First-principles data

ferroelectric orthorhombic HfO$_2$, Ti dopant on a Hf site (Ti$_\text{Hf}$), charge +1, spin 1/2, about C1 symmetry, nucleus: Ti with 7 O at 1.89 to 2.26 Å, part of the defect, 2.14 Å from the atom with the most spin / HSE06 (remark: a lower, rearranged state exists; the electron may be partly the host's own) / spin-up minus spin-down electron count in the atom's Voronoi cell -0.040 electrons / s-orbital spin population in the atom's PAW sphere -0.002 electrons / p contribution to the site's PAW-sphere spin magnetisation -0.003 electrons / d-orbital spin population in the atom's PAW sphere -0.038 electrons
AlN, W dopant on an Al site (W$_\text{Al}$), charge +1, spin 1, about C3v symmetry, nucleus: Al with 4 N at 1.89 to 1.91 Å, 3.26 Å from the atom with the most spin, mean of 3 alike / PBEsol on HSE06 geometries / spin-up minus spin-down electron count in the atom's Voronoi cell 0.016 electrons
4H-SiC, Cd dopant on a Si site (Cd$_\text{Si}$), 4H polytype, charge +1, spin 3/2, on the hexagonal site of Si, about C3v symmetry, nucleus: Si with 4 C at 1.86 to 1.89 Å, 1.86 Å from the atom with the most spin, mean of 6 alike / HSE06 / spin-up minus spin-down electron count in the atom's Voronoi cell 0.007 electrons / s-orbital spin population in the atom's PAW sphere -0.003 electrons / p contribution to the site's PAW-sphere spin magnetisation -0.004 electrons / d-orbital spin population in the atom's PAW sphere 0.010 electrons
α-Al$_2$O$_3$, complex formed by a F dopant on an O site and an Y dopant on an Al site (F$_\text{O}$–Y$_\text{Al}$), charge 0, spin 1/2, about C1 symmetry, nucleus: F with 2 Al at 1.72 to 1.86 Å and 1 Y at 2.12 Å, part of the defect, 2.12 Å from the atom with the most spin / r2SCAN on HSE06 geometries (remark: this charge is never the stable one) / spin-up minus spin-down electron count in the atom's Voronoi cell 0.113 electrons
ordered Hf$_{0.5}$Zr$_{0.5}$O$_2$ (space group Pc, monoclinic), complex formed by a Sc dopant on a Hf site and a Ta dopant on a Hf site (Sc$_\text{Hf}$–Ta$_\text{Hf}$), polar orthorhombic phase, Hf and Zr in alternate (001) planes, charge +1, spin 1/2, about C1 symmetry, nucleus: Sc with 7 O at 2.11 to 2.42 Å, part of the defect, 2.16 Å from the atom with the most spin / DD-PBE0 on HSE06 geometries / spin-up minus spin-down electron count in the atom's Voronoi cell -0.010 electrons
hafnon (HfSiO$_4$), complex formed by a P dopant on a Si site and a H interstitial defect (P$_\text{Si}$–H$_\text{i}$), charge -1, spin 1/2, about C1 symmetry, nucleus: Si with 4 O at 1.63 to 1.64 Å, 3.32 Å from the atom with the most spin / HSE06 (remark: this charge is never the stable one) / spin-up minus spin-down electron count in the atom's Voronoi cell 0.020 electrons / p contribution to the site's PAW-sphere spin magnetisation 0.001 electrons / d-orbital spin population in the atom's PAW sphere 0.001 electrons
Si, complex formed by a substitutional Au atom and a substitutional Se atom (Au$_\text{Si}$–Se$_\text{Si}$), charge 0, spin 1/2, about Cs symmetry, nucleus: Si with 4 Si at 2.36 to 2.37 Å, 5.9 Å from the atom with the most spin, mean of 2 alike / r2SCAN on HSE06 geometries (remark: sensitive to the k-mesh) / spin-up minus spin-down electron count in the atom's Voronoi cell 0.037 electrons
hexagonal La2O3 (space group P-3m1), Fe on La's site, charge +1, spin 3, about Cs symmetry, nucleus: La with 7 O at 2.32 to 2.73 Å, 3.38 Å from the atom with the most spin, mean of 2 alike / HSE06 / spin-up minus spin-down electron count in the atom's Voronoi cell 0.000 electrons / p contribution to the site's PAW-sphere spin magnetisation 0.001 electrons / d-orbital spin population in the atom's PAW sphere -0.002 electrons